| Compound | Space group | System | Functional | Remark | Result |
|---|---|---|---|---|---|
| CuSbTe2 | R3m, rhombohedral | at 4 GPa | PBE | - | DOS near EF (about ±0.2 eV) 0.546 states/eV per atom; ⟨vF⟩ 6.727 10⁵ m/s |
| Nb2CN | C2/m, monoclinic | - | r²SCAN | - | DOS near EF (about ±0.2 eV) 0.334 states/eV per atom |
| Ti3AlC | Pm-3m, cubic | at 2 GPa | r²SCAN | - | DOS near EF (about ±0.2 eV) 0.537 states/eV per atom |
| antifluorite Cu2Te | - | at 3 GPa | LDA | doubtful | DOS near EF (about ±0.2 eV) 0.059 states/eV per atom |
| ScNbSi2 | Pmc21, orthorhombic | -1.5% biaxial strain in the (001) plane | LDA | - | DOS near EF (about ±0.2 eV) 0.270 states/eV per atom |
| CaCrMoO6 | P312, trigonal | on the lattice of CaTiMoO6 | PBEsol | - | DOS near EF (about ±0.2 eV) 0.552 states/eV per atom; spin polarization ratio near the Fermi energy 100 %; largest local spin magnetic moment μ_spin 1.888 μB |
| AgAlO2 | I4mm | at 8 GPa | PBE+D2 | - | DOS near EF (about ±0.2 eV) 0.215 states/eV per atom; ⟨vF⟩ 3.325 10⁵ m/s |
| Pt4GeSi | C2/m, monoclinic | - | optB86b-vdW | - | DOS near EF (about ±0.2 eV) 0.256 states/eV per atom |
| zinc-blende GaBi | - | +1% uniaxial strain along [110] | rSCAN | - | DOS near EF (about ±0.2 eV) 0.064 states/eV per atom |
| Ti3W3Zn4 | Amm2, orthorhombic | - | PBE | - | DOS near EF (about ±0.2 eV) 0.927 states/eV per atom |
| LuNi2B2C | I4/mmm, tetragonal | - | r2SCAN+rVV10 | - | DOS near EF (about ±0.2 eV) 0.479 states/eV per atom |
| HfTiGe2Si2 | C2, monoclinic | -1.2% biaxial strain in the (001) plane | PBEsol | - | DOS near EF (about ±0.2 eV) 0.337 states/eV per atom; elastic strain energy 4.666 meV per atom; average in-plane stress (σxx + σyy)/2 (tensile > 0) -3.947 GPa |